formula  symmetry  case  theory  result
Ba-Cu compound Ba2Cu  No. 12  -  r2SCAN  density of states within about 0.4 eV of the Fermi level 0.922 states/eV per atom
Ta2NbV3Mn6  Cmmm  +3% biaxial strain in the (010) plane, other dimensions held  r2SCAN  density of states within about 0.4 eV of the Fermi level 0.382 states/eV per atom; energy relative to the unstrained cell 38.72 meV/atom; mean in-plane stress, positive in tension 14.80 GPa
W-Al compound W2Al  No. 140  -  LDA  density of states within about 0.4 eV of the Fermi level 0.690 states/eV per atom
AgScAu2Si2 (silver scandium gold silicide)  No. 38  -  PBEsol  density of states within about 0.4 eV of the Fermi level 0.322 states/eV per atom; highest zone-centre vibration of the computed cell 345.5 cm⁻¹
TiPt6Si4 (titanium platinum silicide)  No. 187  -  r2SCAN+SOC  density of states within about 0.4 eV of the Fermi level 0.422 states/eV per atom
Sn2Au4Mg2CaBa  No. 21  -  TPSS  density of states within about 0.4 eV of the Fermi level 0.498 states/eV per atom
BeZnPb2SbPAs2  P1  -  optB86b-vdW  density of states within about 0.4 eV of the Fermi level 0.150 states/eV per atom
Y6P3TeS2  No. 12  [100]–[010] shear strain: +3.38%  LDA  density of states within about 0.4 eV of the Fermi level 0.319 states/eV per atom; energy relative to the unstrained cell 5.029 meV/atom; shear stress 2.157 GPa
Rh-Cd-Au-Zn compound Rh2CdAu3Zn6  No. 107  -  SOGGA  density of states within about 0.4 eV of the Fermi level 0.268 states/eV per atom; energy of mixing from RhAu2Zn3 and RhCd2Zn3 in the P4/mmm structure -9.975 meV/atom
Sr3MgO (strontium magnesium oxide)  No. 221  -  HSE06  density of states within about 0.4 eV of the Fermi level 0.534 states/eV per atom; highest zone-centre vibration of the computed cell 197.1 cm⁻¹
RuIr3O8 (ruthenium iridium oxide)  No. 148  -  r2SCAN  density of states within about 0.4 eV of the Fermi level 0.603 states/eV per atom
AgNiAu3Sn  R3m  -  r2SCAN  density of states within about 0.4 eV of the Fermi level 0.463 states/eV per atom; highest zone-centre vibration of the computed cell 253.3 cm⁻¹
Ir-Rh-Pt compound IrRhPt10  No. 12  +4.5% isotropic strain within the (001) plane  r2SCAN+SOC  density of states within about 0.4 eV of the Fermi level 1.401 states/eV per atom
Ca-La-Co-Ni compound CaLa2CoNi  No. 6  -  HSEsol  density of states within about 0.4 eV of the Fermi level 0.629 states/eV per atom
Ca4SnP (calcium tin phosphide)  No. 123  -  PBEsol  density of states within about 0.4 eV of the Fermi level 0.396 states/eV per atom; highest zone-centre vibration of the computed cell 218.2 cm⁻¹
TiTa2Si3C6  No. 156  -  r2SCAN  density of states within about 0.4 eV of the Fermi level 0.290 states/eV per atom
LiScPd2  P4/mmm  -  PBEsol  density of states within about 0.4 eV of the Fermi level 0.341 states/eV per atom; shear modulus (Hill average) 43.45 GPa; Young's modulus (Hill average) 115.0 GPa; highest zone-centre vibration of the computed cell 418.8 cm⁻¹; Poisson's ratio (Hill average) 0.324; longitudinal speed of sound in a polycrystal 4.788 km/s
cubic perovskite NbBaO3  -  -  TPSS  density of states within about 0.4 eV of the Fermi level 0.255 states/eV per atom
orthorhombic CuSrO2  -  -  PBEsol  density of states within about 0.4 eV of the Fermi level 0.640 states/eV per atom; spin polarisation near the Fermi level -3.45 %; largest spin moment on one atom 0.086 μB
AlIn3Te4  Pm-3m  -  PBEsol+D3(BJ)  density of states within about 0.4 eV of the Fermi level 0.377 states/eV per atom; highest zone-centre vibration of the computed cell 147.9 cm⁻¹; energy of mixing from InTe and AlTe in the Fm-3m structure 27.24 meV/atom
Mo3AsP2  P-62c  -  SCAN+rVV10  density of states within about 0.4 eV of the Fermi level 0.387 states/eV per atom; energy of mixing from MoP and MoAs in the P-6m2 structure 16.89 meV/atom
Nb-Co-Al compound NbCo2Al3  No. 123  -  OFR2  density of states within about 0.4 eV of the Fermi level 0.520 states/eV per atom
ZrVB4 (zirconium vanadium boride)  No. 191  SL with (m, n) = (2, 2)  PBEsol+SOC  density of states within about 0.4 eV of the Fermi level 0.270 states/eV per atom
Ca-Sn-Al compound Ca2Sn3Al  No. 1  -  optB88-vdW  density of states within about 0.4 eV of the Fermi level 0.470 states/eV per atom
Nb-Mo-Pt compound Nb2MoPt  No. 71  -  AM05  density of states within about 0.4 eV of the Fermi level 1.073 states/eV per atom
Ni2MoVZr2Hf2  No. 107  -  LDA  density of states within about 0.4 eV of the Fermi level 1.172 states/eV per atom; largest spin moment on one atom 0.000 μB
Y4Te5Se3  Fmm2  -  HSE06  density of states within about 0.4 eV of the Fermi level 0.140 states/eV per atom
LaScSb  P4/nmm  -  r2SCAN  density of states within about 0.4 eV of the Fermi level 1.056 states/eV per atom; highest zone-centre vibration of the computed cell 230.9 cm⁻¹
L12 ZrPt3  Pm-3m  -  PBEsol  density of states within about 0.4 eV of the Fermi level 0.283 states/eV per atom; shear modulus (Hill average) 118.2 GPa; Young's modulus (Hill average) 306.6 GPa; elastic constant C11 376.2 GPa; elastic constant C12 189.3 GPa; elastic constant C44 138.2 GPa
MgY3O  Pm-3m  -  OFR2  density of states within about 0.4 eV of the Fermi level 0.663 states/eV per atom
Fe4SbAs  Imma  -  PBEsol  density of states within about 0.4 eV of the Fermi level 0.971 states/eV per atom; spin polarisation near the Fermi level -24.00 %; largest spin moment on one atom 2.535 μB
Pd-Pt-Sn compound PdPt3Sn4  No. 6  -  revTPSS  density of states within about 0.4 eV of the Fermi level 0.277 states/eV per atom